## ordered SnS₁.₅Te₀.₅ in Pm, monoclinic
optB88-vdW results
near-Fermi-level density of states (DOS, window half-width ≈ 0.4 eV): 0.184 states/eV per atom

## theta-Al₂Cu in I4/mcm, tetragonal, nickel atom occupying an aluminum lattice site, 25% Ni doping
DFT-LDA results
near-Fermi-level density of states (DOS, window half-width ≈ 0.4 eV): 0.406 states/eV per atom

## In5 Pd1 Zr1 in P4/mmm, tetragonal, platinum atom occupying a palladium lattice site, substituted fraction x = 1/4
DFT-LDA results
near-Fermi-level density of states (DOS, window half-width ≈ 0.4 eV): 0.496 states/eV per atom

## Ag5 Cu4 in R3, rhombohedral
HSE06 hybrid DFT results
near-Fermi-level density of states (DOS, window half-width ≈ 0.4 eV): 0.237 states/eV per atom

## Al2 Hf2 Pt1 in P4/mbm, tetragonal, neutral hafnium-on-platinum antisite defect, cell size N_atoms = 40
r2SCAN meta-GGA results
near-Fermi-level density of states (DOS, window half-width ≈ 0.4 eV): 0.483 states/eV per atom

## Ti2Mo5CrN8 in P3m1, B substituting for N (site 4 of 8), 3.12% B
optPBE-vdW results
near-Fermi-level density of states (DOS, window half-width ≈ 0.4 eV): 0.520 states/eV per atom
near-EF spin polarization: -0.40 %
total spin moment per cell: 1.52 μ_B
max. atomic spin moment ms: 0.199 μ_B

## Co4 Fe1 Ni2 in Cm, monoclinic
PBEsol+SOC results
near-Fermi-level density of states (DOS, window half-width ≈ 0.4 eV): 1.228 states/eV per atom
max. atomic spin moment ms: 2.198 μ_B
largest orbital moment magnitude on any atom: 0.078 μ_B

## Hf1 N6 Sc5 in C2/m, monoclinic
BEEF-vdW results
near-Fermi-level density of states (DOS, window half-width ≈ 0.4 eV): 0.128 states/eV per atom

## Sr3CaAl8 in P3m1
r2SCAN+SOC results
near-Fermi-level density of states (DOS, window half-width ≈ 0.4 eV): 0.451 states/eV per atom

## La3Rh2Ag2Ge4 in Immm, Pt substituting for Ag, 1 in 6
HSE06 hybrid DFT results
near-Fermi-level density of states (DOS, window half-width ≈ 0.4 eV): 0.441 states/eV per atom

## Mo2 Ti1 in Fd3̄m, cubic
GGA-PBEsol results
near-Fermi-level density of states (DOS, window half-width ≈ 0.4 eV): 0.683 states/eV per atom

## Mg14CuAl in P-6m2, neutral Cu interstitial, 48-atom cell
SG4 results
remark: doubtful
near-Fermi-level density of states (DOS, window half-width ≈ 0.4 eV): 0.353 states/eV per atom

## Al1 C1 Nb1 Ti1 in P3̄m1, trigonal, hafnium atom occupying a titanium lattice site, substituted fraction x = 1/8
r2SCAN meta-GGA results
near-Fermi-level density of states (DOS, window half-width ≈ 0.4 eV): 0.327 states/eV per atom

## Al3 Mn1 V12 in Pmmm, orthorhombic
MS-PBEl results
near-Fermi-level density of states (DOS, window half-width ≈ 0.4 eV): 1.109 states/eV per atom

## Ba1 Cu3 S3 in Pm3̄n, cubic
r2SCAN meta-GGA results
near-Fermi-level density of states (DOS, window half-width ≈ 0.4 eV): 0.313 states/eV per atom

## N1 Sc1 Sn1 Ti1 in P6₃mc, hexagonal, neutral titanium-site vacancy, cell size N_atoms = 32
HSE06 hybrid DFT results
near-Fermi-level density of states (DOS, window half-width ≈ 0.4 eV): 0.316 states/eV per atom